| crystal | symmetry | system | theory | result |
|---|---|---|---|---|
| Be2Rh2Ba | I4/mmm, No. 139 | no spin | r²SCAN | density 6.27 g/cm³; E_coh per atom 4.52 eV per atom; N(EF) 0.30 per eV per atom |
| AgCs3Cl4 | C2, No. 5 | - | r2SCAN+rVV10 | density 4.27 g/cm³; formation energy ΔEcp relative to the most competing phases 19 meV atom⁻¹; E_coh per atom 3.25 eV per atom |